First-principles data

Calculations on Sn2OF2 (P2_1/m) with r²SCAN+rVV10 yield a number of 5s electrons per tin atom in filled states of 1.6, a Sn 5s-band center vs. VBM (occupied states) of -4.85 eV, a number of 5p electrons per tin atom in filled states of 1.1, a Sn 5p-band center vs. VBM (occupied states) of -4.01 eV, a number of 2p electrons per oxygen atom in filled states of 5.0 and an O 2p-band center vs. VBM (occupied states) of -4.16 eV.
With r²SCAN+rVV10, we obtain for C2H8Co2O8P2 (P2_1/c) a number of 3p electrons per phosphorus atom in filled states of 1.2, a P 3p-band center vs. VBM (occupied states) of -6.70 eV, a number of 2p electrons per oxygen atom in filled states of 5.1 and an O 2p-band center vs. VBM (occupied states) of -5.05 eV.
Calculations on La2ZnSe4 (lanthanum zinc selenide) (Fd-3m) with r²SCAN+rVV10 yield a number of 5d electrons per lanthanum atom in filled states of 1.8, a number of 4f electrons per lanthanum atom in filled states of 0.2, a La 4f-band center vs. VBM (occupied states) of -0.80 eV, a number of 3d electrons per zinc atom in filled states of 10, a Zn 3d-band center vs. VBM (occupied states) of -6.15 eV and a number of 4p electrons per selenium atom in filled states of 4.8.
With DFT-r2SCAN, we obtain for MgCo2B2 (Fddd) a number of 3d electrons per cobalt atom in filled states of 7.9, a Co 3d-band center vs. EF (occupied states) of -2.38 eV, a number of 2p electrons per boron atom in filled states of 2.7 and a B 2p-band center vs. EF (occupied states) of -3.82 eV.
With DFT-r2SCAN, we obtain for Rb3B6O10Br (R3m) a number of 4p electrons per bromine atom in filled states of 5.8 and a Br 4p-band center vs. VBM (occupied states) of -0.18 eV.
With DFT-r2SCAN, we obtain for Sc3BiPO (P21/m) a number of 3d electrons per scandium atom in filled states of 1.7, a Sc 3d-band center vs. EF (occupied states) of -3.20 eV, a number of 6s electrons per bismuth atom in filled states of 1.7, a Bi 6s-band center vs. EF (occupied states) of -11.29 eV, a number of 6p electrons per bismuth atom in filled states of 4.1 and a Bi 6p-band center vs. EF (occupied states) of -2.68 eV.
With DFT-r2SCAN, we obtain for LiSrCeS3 (lithium strontium cerium sulfide) (Pnma) a number of 5d electrons per cerium atom in filled states of 1.7, a number of 4f electrons per cerium atom in filled states of 1.2, a Ce 4f-band center vs. VBM (occupied states) of -0.28 eV, a number of 3p electrons per sulfur atom in filled states of 5.0 and a S 3p-band center vs. VBM (occupied states) of -3.02 eV.
With DFT-r2SCAN, we obtain for CaAg2Ge2 (I4/mmm) a number of 4d electrons per silver atom in filled states of 9.8, an Ag 4d-band center vs. EF (occupied states) of -5.12 eV, a number of 4s electrons per germanium atom in filled states of 1.5, a Ge 4s-band center vs. EF (occupied states) of -8.76 eV, a number of 4p electrons per germanium atom in filled states of 3.5 and a Ge 4p-band center vs. EF (occupied states) of -2.83 eV.
With r²SCAN+rVV10, we obtain for TlCoZrSe3 (thallium cobalt zirconium selenide) (P2_1/m) a number of 6s electrons per thallium atom in filled states of 1.9, a Tl 6s-band center vs. VBM (occupied states) of -5.18 eV, a number of 6p electrons per thallium atom in filled states of 0.9, a number of 3d electrons per cobalt atom in filled states of 7.7, a Co 3d-band center vs. VBM (occupied states) of -2.26 eV and a number of 4d electrons per zirconium atom in filled states of 2.8.
With DFT-r2SCAN, we obtain for La4RuAu (C2/c) a number of 5d electrons per gold atom in filled states of 9.5 and an Au 5d-band center vs. EF (occupied states) of -4.92 eV.
Calculations on TiMo2B2 (titanium molybdenum boride) (P4/mbm) with DFT-r2SCAN yield a number of 3d electrons per titanium atom in filled states of 2.8, a Ti 3d-band center vs. EF (occupied states) of -2.56 eV, a number of 4d electrons per molybdenum atom in filled states of 5.2, a Mo 4d-band center vs. EF (occupied states) of -3.27 eV, a number of 2p electrons per boron atom in filled states of 2.5 and a B 2p-band center vs. EF (occupied states) of -4.34 eV.
Calculations on CaRh3Sb2 (calcium rhodium antimonide) (C2/m) with DFT-r2SCAN yield a number of 4d electrons per rhodium atom in filled states of 8.5, a Rh 4d-band center vs. EF (occupied states) of -2.36 eV, a number of 5s electrons per antimony atom in filled states of 1.6, a Sb 5s-band center vs. EF (occupied states) of -10.24 eV, a number of 5p electrons per antimony atom in filled states of 3.5 and a Sb 5p-band center vs. EF (occupied states) of -3.91 eV.
Calculations on Ca2Pd3CuSb4 (calcium palladium copper antimonide) (P-4m2) with DFT-r2SCAN yield a number of 5p electrons per antimony atom in filled states of 3.8 and a Sb 5p-band center vs. EF (occupied states) of -3.41 eV.
With r²SCAN+rVV10, we obtain for BaPmAgTe3 (barium promethium silver telluride) (Cmcm) a number of 4d electrons per silver atom in filled states of 9.9, an Ag 4d-band center vs. VBM (occupied states) of -4.31 eV, a number of 5p electrons per barium atom in filled states of 6.0, a Ba 5p-band center vs. VBM (occupied states) of -13.50 eV, a number of 5d electrons per promethium atom in filled states of 2.0 and a number of 5s electrons per tellurium atom in filled states of 1.8.
With DFT-r2SCAN, we obtain for La2Zn3Ge (lanthanum zinc germanide) (Pmm2) a number of 5d electrons per lanthanum atom in filled states of 2.5, a La 5d-band center vs. EF (occupied states) of -1.85 eV, a number of 4f electrons per lanthanum atom in filled states of 0.1, a La 4f-band center vs. EF (occupied states) of -1.45 eV, a number of 3d electrons per zinc atom in filled states of 9.9 and a Zn 3d-band center vs. EF (occupied states) of -7.34 eV.
With DFT-r2SCAN, we obtain for La2Rh3PdSi4 (lanthanum rhodium palladium silicide) (P-4m2) a number of 5d electrons per lanthanum atom in filled states of 2.2, a La 5d-band center vs. EF (occupied states) of -2.75 eV, a number of 4f electrons per lanthanum atom in filled states of 0.2, a La 4f-band center vs. EF (occupied states) of -2.02 eV, a number of 4d electrons per rhodium atom in filled states of 8.4 and a Rh 4d-band center vs. EF (occupied states) of -2.95 eV.
Calculations on Li13Sn5 (P-3m1) with DFT-r2SCAN yield a number of 5s electrons per tin atom in filled states of 1.5, a Sn 5s-band center vs. EF (occupied states) of -7.21 eV, a number of 5p electrons per tin atom in filled states of 3.8 and a Sn 5p-band center vs. EF (occupied states) of -1.89 eV.
Calculations on Sc2NiB6 (Pbam) with DFT-r2SCAN yield a number of 3d electrons per scandium atom in filled states of 1.8, a Sc 3d-band center vs. EF (occupied states) of -3.32 eV, a number of 3d electrons per nickel atom in filled states of 8.6, a Ni 3d-band center vs. EF (occupied states) of -2.94 eV, a number of 2p electrons per boron atom in filled states of 2.6 and a B 2p-band center vs. EF (occupied states) of -4.59 eV.
Calculations on Sc2AsP (P4/mmm) with DFT-r2SCAN yield a number of 3d electrons per scandium atom in filled states of 1.8, a number of 4s electrons per arsenic atom in filled states of 1.6, an As 4s-band center vs. EF (occupied states) of -10.76 eV, a number of 4p electrons per arsenic atom in filled states of 4.1, an As 4p-band center vs. EF (occupied states) of -2.64 eV and a number of 3p electrons per phosphorus atom in filled states of 4.1.
With r²SCAN+rVV10, we obtain for Ca2LaMgN (P4/mmm) a number of 5d electrons per lanthanum atom in filled states of 2.4, a La 5d-band center vs. EF (occupied states) of -1.60 eV, a number of 4f electrons per lanthanum atom in filled states of 0.2, a La 4f-band center vs. EF (occupied states) of -1.56 eV, a number of 2p electrons per nitrogen atom in filled states of 4.4 and a N 2p-band center vs. EF (occupied states) of -2.51 eV.
Calculations on La4CoC (lanthanum cobalt carbide) (P2/m) with r²SCAN+rVV10 yield a number of 5d electrons per lanthanum atom in filled states of 2.2, a La 5d-band center vs. EF (occupied states) of -1.70 eV, a number of 4f electrons per lanthanum atom in filled states of 0.2, a La 4f-band center vs. EF (occupied states) of -1.61 eV, a number of 3d electrons per cobalt atom in filled states of 7.9 and a Co 3d-band center vs. EF (occupied states) of -1.93 eV.
With DFT-r2SCAN, we obtain for TiAc2N3H (Immm) a number of 2p electrons per nitrogen atom in filled states of 4.0, a N 2p-band center vs. VBM (occupied states) of -1.94 eV, a number of 1s electrons per hydrogen atom in filled states of 1.1 and a H 1s-band center vs. VBM (occupied states) of -5.13 eV.
With DFT-r2SCAN, we obtain for ScMgPt2Al2 (P-3m1) a number of 3d electrons per scandium atom in filled states of 1.8, a Sc 3d-band center vs. EF (occupied states) of -2.35 eV, a number of 5d electrons per platinum atom in filled states of 9.1, a Pt 5d-band center vs. EF (occupied states) of -3.87 eV, a number of 3p electrons per aluminum atom in filled states of 2.5 and an Al 3p-band center vs. EF (occupied states) of -3.43 eV.
Calculations on LaIr2Zn4 intermetallic (P4_2/mnm) with DFT-r2SCAN yield a number of 3d electrons per zinc atom in filled states of 10 and a Zn 3d-band center vs. EF (occupied states) of -7.30 eV.
With r²SCAN+rVV10, we obtain for C8H6ClNO2 (P2_12_12_1) a number of 2p electrons per carbon atom in filled states of 2.6, a C 2p-band center vs. VBM (occupied states) of -5.66 eV, a number of 1s electrons per hydrogen atom in filled states of 0.6, a H 1s-band center vs. VBM (occupied states) of -6.48 eV, a number of 2p electrons per oxygen atom in filled states of 4.5 and an O 2p-band center vs. VBM (occupied states) of -4.49 eV.
With r²SCAN+rVV10, we obtain for Y7IrSe5 (yttrium iridium selenide) (Cmc2_1) a number of 4d electrons per yttrium atom in filled states of 2.1, an Y 4d-band center vs. EF (occupied states) of -3.12 eV, a number of 5d electrons per iridium atom in filled states of 8.0, an Ir 5d-band center vs. EF (occupied states) of -2.61 eV, a number of 4p electrons per selenium atom in filled states of 4.6 and a Se 4p-band center vs. EF (occupied states) of -5.03 eV.
Calculations on Rh3VS4 (P-43m) with DFT-r2SCAN yield a number of 4d electrons per rhodium atom in filled states of 8.1, a Rh 4d-band center vs. EF (occupied states) of -2.83 eV, a number of 3d electrons per vanadium atom in filled states of 4.1, a V 3d-band center vs. EF (occupied states) of -2.76 eV, a number of 3p electrons per sulfur atom in filled states of 4.3 and a S 3p-band center vs. EF (occupied states) of -5.06 eV.
Calculations on TiNbGe (titanium niobium germanide) (I4/mmm) with DFT-r2SCAN yield a number of 3d electrons per titanium atom in filled states of 2.9, a Ti 3d-band center vs. EF (occupied states) of -1.54 eV, a number of 4d electrons per niobium atom in filled states of 4.4, a Nb 4d-band center vs. EF (occupied states) of -2.24 eV, a number of 4s electrons per germanium atom in filled states of 1.3 and a Ge 4s-band center vs. EF (occupied states) of -9.14 eV.
With DFT-r2SCAN, we obtain for V4Cr2Ga3C3 (vanadium chromium gallium carbide) (C2/c) a number of 3d electrons per vanadium atom in filled states of 3.9, a V 3d-band center vs. EF (occupied states) of -2.65 eV, a number of 3d electrons per chromium atom in filled states of 5.1, a Cr 3d-band center vs. EF (occupied states) of -2.53 eV, a number of 4s electrons per gallium atom in filled states of 1.1 and a Ga 4s-band center vs. EF (occupied states) of -6.60 eV.
With r²SCAN+rVV10, we obtain for C12H11CdN9O3 (C2) a number of 4d electrons per cadmium atom in filled states of 9.9, a Cd 4d-band center vs. VBM (occupied states) of -6.23 eV, a number of 2p electrons per carbon atom in filled states of 2.5, a C 2p-band center vs. VBM (occupied states) of -4.94 eV, a number of 2p electrons per oxygen atom in filled states of 4.8 and an O 2p-band center vs. VBM (occupied states) of -4.45 eV.
Calculations on Ruddlesden-Popper SnBa2O4 with DFT-r2SCAN yield a number of 5p electrons per barium atom in filled states of 5.9, a Ba 5p-band center vs. VBM (occupied states) of -10.52 eV, a number of 5s electrons per tin atom in filled states of 0.6, a Sn 5s-band center vs. VBM (occupied states) of -6.10 eV, a number of 5p electrons per tin atom in filled states of 0.9 and a Sn 5p-band center vs. VBM (occupied states) of -3.41 eV.
With DFT-r2SCAN, we obtain for La3Ga4Ge (lanthanum gallium germanide) (I4/mcm) a number of 5d electrons per lanthanum atom in filled states of 2.1, a La 5d-band center vs. EF (occupied states) of -1.80 eV, a number of 4f electrons per lanthanum atom in filled states of 0.1, a La 4f-band center vs. EF (occupied states) of -1.09 eV, a number of 4s electrons per gallium atom in filled states of 1.1 and a Ga 4s-band center vs. EF (occupied states) of -5.87 eV.